According to HSE06-D3(BJ)//r2SCAN+rVV10, RuO4 adsorbed on a full inhibitor layer of pivalic acid (bound by tBuCOOH + OH* → C5H9O2* + H2O; 2.8 per nm²), less one molecule per cell, on amorphous SiO2 with 4.1 OH per nm² (1.45 nm² cell) (remark: not checked against measurements; one patch of a glass that a learned potential made; the slab has a lower form) has a molecular adsorption energy (negative if bound) of -0.60 eV.